DFT results

When a (010)-oriented surface of BaZnO₂ [Cmcm, no. 63] (O-terminated, with Ba beneath) is calculated with r2SCAN, the outward shift δz of outer O atoms with respect to mid-slab is -0.20 Å. When a (0001)-oriented surface of Y₇Rh₃ [P6₃mc, no. 186] (terminated by 3 Y, with 3 Y and 3 Rh beneath) is calculated with r2SCAN, the WF is 2.73 eV. When an Al-for-Zn substitution in tetragonal ZnF₂ (optimal growth conditions for forming the defect) is calculated with r²SCAN with HSE06 band edges, the E_f(q = +1, EF = E_VBM) is -4.37 eV and the E_f(q = 0, EF = E_VBM) is 1.68 eV. We ran r2SCAN on a (101)-oriented surface of La₄N₂S₃ [Pnnm, no. 58] (terminated by S (out of LaS), with La (out of LaS) and La beneath) and found that its surface energy γ is 0.77 J/m². When a (0001)-oriented surface of Na₂Mn₃Cl₈ [R3̄m, no. 166] (Na-terminated, with 4 Cl beneath, from the bulk band edges) is calculated with r²SCAN+U, the ionization energy is 5.52 eV. When a (010)-oriented surface of fluoro-tremolite Ca₂Mg₅Si₈O₂₂F₂ (terminated by half a plane of O, with Ca beneath, from the bulk band edges) is calculated with r2SCAN, the ionization energy is 7.77 eV. We ran r2SCAN on a (101)-oriented surface of BiFeO₄ [I4₁md, no. 109] (terminated by half a plane of O, with Fe beneath) and found that its WF is 7.12 eV. When a configurationally random alloy of DyRu₀.₇₅Co₀.₂₅Si [Pnma, no. 62] is calculated with r2SCAN, the enthalpy of formation is -0.84 eV atom⁻¹. When a (110)-oriented surface of TaW [P4/nmm, no. 129] (TaW-terminated, with TaW beneath) is calculated with r2SCAN, the surface energy γ is 3.08 J/m². When interstitial O in Sr₂RhTaO₆ [I4/m, no. 87] (optimal growth conditions for forming the defect) is calculated with r²SCAN with HSE06 band edges (remark: further charges may be stable), the defect formation energy at mid-gap is 2.73 eV. When a configurationally random alloy of Pd₂Si₀.₇₆₂As₀.₂₃₈ [P6̄2m, no. 189] is calculated with r2SCAN, the enthalpy of mixing is -6.2 meV atom⁻¹, the regular-solution coefficient of the mixing energy is -0.102 eV per shared site, the D_calc is 9.66 g/cm³ and the volume in excess of the Vegard's law prediction is -0.1 %. When a Sm antisite on the Na site in Na₃SmBr₆ [R3̄, no. 148] (6c site at fractional coordinates (0, 0, 0.31), growth optimized for forming this defect) is calculated with r²SCAN+rVV10 with HSE06 band edges, the E_f(q = +2, EF = E_VBM) is -6.76 eV, the E_f(q = +1, EF = E_VBM) is -3.38 eV, the E_f(q = 0, EF = E_VBM) is 1.26 eV, the E_f(q = -1, EF = E_VBM) is 6.67 eV and the E_f(q = -2, EF = E_VBM) is 12.32 eV.